Calculated properties

compound; symmetry; theory; remark; result
AgAl4O7; C2/m; DFT (r2SCAN); -; "fractional area of the dominant set of symmetry-equivalent faces on the Wulff polyhedron 67 %; particle flatness (Wulff model) 3.38"
Cu2InAlSeS3; P1, #1; r²SCAN+rVV10; -; "fractional area of the dominant set of symmetry-equivalent faces on the Wulff polyhedron 16 %; equilibrium crystal shape (ECS) sphericity Ψ 0.92"
RbBa3V2ReO12; P-3m1, #164; DFT (r2SCAN); -; "fractional area of the dominant set of symmetry-equivalent faces on the Wulff polyhedron 55 %; elongation of the equilibrium crystal shape 1"
TbLuBr3; Pbam; r²SCAN+rVV10; -; "fractional area of the dominant set of symmetry-equivalent faces on the Wulff polyhedron 71 %; particle flatness (Wulff model) 1.01; elongation of the equilibrium crystal shape 5.33; 5 nm particle formation energy -1.620 eV atom⁻¹"
NaCaSn3GeAs4; Pm, #6; r²SCAN+rVV10; 65% if the elements aren't told apart; fractional area of the dominant set of symmetry-equivalent faces on the Wulff polyhedron 43 %
TiRu7O16; Immm, #71; DFT (r2SCAN); 58% if the elements aren't told apart; fractional area of the dominant set of symmetry-equivalent faces on the Wulff polyhedron 41 %
CsNaLi6Si8O20; Pm, #6; r²SCAN+rVV10; with most of the surface rearranged; fractional area of the dominant set of symmetry-equivalent faces on the Wulff polyhedron 69 %
Cs2SrTi2O6; I4/mmm, #139; DFT (r2SCAN); -; "fractional area of the dominant set of symmetry-equivalent faces on the Wulff polyhedron 77 %; particle flatness (Wulff model) 6.06; elongation of the equilibrium crystal shape 1; 5 nm particle formation energy -2.865 eV atom⁻¹"
Cs3Bi2Ta3O12; R-3m, #166; DFT (r2SCAN); -; "fractional area of the dominant set of symmetry-equivalent faces on the Wulff polyhedron 86 %; elongation of the equilibrium crystal shape 1"
Cs3SeS4; P-1, #2; r²SCAN+rVV10; with most of the surface rearranged; "fractional area of the dominant set of symmetry-equivalent faces on the Wulff polyhedron 29 %; particle flatness (Wulff model) 1.16"
Ag3CuRh2O6; C2/m; DFT (r2SCAN); 67% if the elements aren't told apart; fractional area of the dominant set of symmetry-equivalent faces on the Wulff polyhedron 44 %
KCr24S36; P-3m1, #164; DFT (r2SCAN); -; "fractional area of the dominant set of symmetry-equivalent faces on the Wulff polyhedron 85 %; particle flatness (Wulff model) 11.74; elongation of the equilibrium crystal shape 1"
Na3Cu26; P21/m, #11; r²SCAN+rVV10; -; "fractional area of the dominant set of symmetry-equivalent faces on the Wulff polyhedron 67 %; Wulff-shape surface energy Σγ_hkl A_hkl/ΣA_hkl 0.76 J/m²"
BaNd5Te8; I-4, #82; r²SCAN+rVV10; 51% if the elements aren't told apart; fractional area of the dominant set of symmetry-equivalent faces on the Wulff polyhedron 27 %
InTa8W6Si14N35; P-6, #174; DFT (PBEsol); -; "fractional area of the dominant set of symmetry-equivalent faces on the Wulff polyhedron 97 %; particle flatness (Wulff model) 48.94; elongation of the equilibrium crystal shape 1; equilibrium crystal shape (ECS) sphericity Ψ 0.17"
NaSr6O6(O2); P21/c, #14; DFT (r2SCAN); -; "fractional area of the dominant set of symmetry-equivalent faces on the Wulff polyhedron 67 %; particle flatness (Wulff model) 3.68"
Cs2RbBi2Ta3O12; Cm; r²SCAN+rVV10; -; fractional area of the dominant set of symmetry-equivalent faces on the Wulff polyhedron 62 %
CsLiBa2TiNb2O10; C2/m; DFT (r2SCAN); -; "fractional area of the dominant set of symmetry-equivalent faces on the Wulff polyhedron 83 %; particle flatness (Wulff model) 9.38; elongation of the equilibrium crystal shape 1.08"
Cu2Si3O7; Cmc21; r²SCAN+U+rVV10; -; "fractional area of the dominant set of symmetry-equivalent faces on the Wulff polyhedron 78 %; Wulff-shape surface energy Σγ_hkl A_hkl/ΣA_hkl 0.52 J/m²"
Ca3C16Br2; R-3m, #166; r²SCAN+rVV10; -; "fractional area of the dominant set of symmetry-equivalent faces on the Wulff polyhedron 72 %; elongation of the equilibrium crystal shape 1"
TlSi24As8; P-3m1; DFT (r2SCAN); -; "fractional area of the dominant set of symmetry-equivalent faces on the Wulff polyhedron 85 %; particle flatness (Wulff model) 10.20; elongation of the equilibrium crystal shape 1"
LiNbSiO5; Cmme, #67; DFT (PBEsol); -; fractional area of the dominant set of symmetry-equivalent faces on the Wulff polyhedron 59 %
InSi32Sb8; R-3m, #166; DFT (r2SCAN); -; "fractional area of the dominant set of symmetry-equivalent faces on the Wulff polyhedron 85 %; particle flatness (Wulff model) 11.15; elongation of the equilibrium crystal shape 1"
UReB4; P-6, #174; DFT (r2SCAN); 62% if the elements aren't told apart; fractional area of the dominant set of symmetry-equivalent faces on the Wulff polyhedron 38 %